First-principles data

Compound; Space group; Theory; Remark; Mixing enthalpy with respect to P-3m1 Ba3CaTa2O9 and P-3m1 Sr3CaTa2O9 [meV per atom]
Ba2SrCaTa2O9; P-3m1, no. 164; OFR2; doubtful: the cell and its end members may not have kept one structure; -4.096